Computed values

r²SCAN run on underdense amorphous InGaZnO4 of density 4.75 g/cm³, O atom (bonded to 2 Ga and 1 Zn at 1.82 to 2.00 Å), defect-free, melt-quenched sample 8 (remark: such values missed their lab check; a learned potential made the glass) finished: ¹⁷O quadrupole coupling C_Q (eQV_zz/h) = 4.97 MHz, asymmetry parameter η of the electric field gradient tensor = 0.87